Relaxed structures from a DFT study of the gas-phase ligand exchange RuHF4 + AlH3 → RuH2F3 + AlH2F

They can include metastable forms and fragments. Learned potentials proposed many of the starting structures.

An intermediate (1 Al, 4 F, 4 H and 1 Ru atoms, quartet), relaxed in ωB97X-D3(BJ):
10
pbc="F F F"
Ru 0.822 0.045 -0.917
F 1.459 1.486 -1.812
F -0.243 1.216 0.476
F -0.201 -1.252 0.379
F 1.501 -1.311 -1.91
H 1.937 0.028 0.165
Al -1.084 -0.071 1.465
H -1.117 0.061 -1.84
H -2.614 -0.084 1.084
H -0.459 -0.119 2.91

The products' complex (1 Al, 4 F, 4 H and 1 Ru atoms, quartet), relaxed in ωB97X-V:
10
pbc="F F F"
Ru 0.71 0.05 -0.952
F 1.387 1.467 -1.837
F -0.284 1.216 0.402
F -0.24 -1.253 0.302
F 1.434 -1.266 -1.947
H 1.813 0.021 0.285
Al -1.068 -0.076 1.433
H -0.791 0.055 -1.657
H -2.615 -0.092 1.14
H -0.344 -0.122 2.831

The reactants' complex (1 Al, 4 F, 4 H and 1 Ru atoms, quartet), relaxed in ωB97X-D3(BJ):
10
pbc="F F F"
Ru -0.814 -0.3 1.293
F -0.054 1.213 0.105
F -1.183 0.847 2.652
F -1.537 -1.861 1.913
F -0.386 -1.129 -0.508
H 0.6 -0.613 1.787
Al 0.33 0.317 -1.422
H -0.656 0.596 -2.61
H 1.821 1.22 -1.674
H 1.879 -0.29 -1.536

The reactants' complex (1 Al, 4 F, 4 H and 1 Ru atoms, quartet), relaxed in ωB97X-V:
10
pbc="F F F"
Ru -0.797 -0.304 1.301
F -0.053 1.203 0.112
F -1.171 0.845 2.656
F -1.508 -1.866 1.926
F -0.366 -1.131 -0.493
H 0.619 -0.605 1.797
Al 0.316 0.32 -1.429
H -0.699 0.592 -2.594
H 1.794 1.229 -1.692
H 1.866 -0.283 -1.585
